Task: estimate the DFT-PBEsol result for sphalerite-structure AlN:(Zn,V) with 25 at.% Zn and 12.5 at.% V relative to all cations (unstressed, disorder represented by a single Al30Zn12V6N48 quasirandom cell) (remark: not checked against measurements).
Answer: energy above the wurtzite phase 30.9 meV per formula unit

Q: What does r²SCAN+rVV10 give for Mg-Ta co-doped h-BN-like AlN (16.7% Mg, 8.33% Ta of cation sites), constrained to be planar (unstressed, disorder represented by a single Al36Mg8Ta4N48 quasirandom cell) (remark: not checked against measurements)?
A: The energy above the wurtzite phase is 121.9 meV per formula unit.

Task: estimate the DFT-PBEsol result for cubic rocksalt (B1) AlN with magnesium and titanium substituting 16.7% and 16.7% of the cations, respectively (unstressed, disorder represented by a single Al32Mg8Ti8N48 quasirandom cell) (remark: the same calculation in r2SCAN+rVV10 missed its lab check).
Answer: energy above the wurtzite phase 24.6 meV per formula unit

Q: What does DFT (LDA) give for Li-In co-doped h-BN-like ZnO (8.33% Li, 8.33% In of cation sites), constrained to be planar (unstressed, disorder represented by a single Zn40Li4In4O48 quasirandom cell) (remark: not checked against measurements)?
A: The energy above the wurtzite phase is 77.4 meV per formula unit.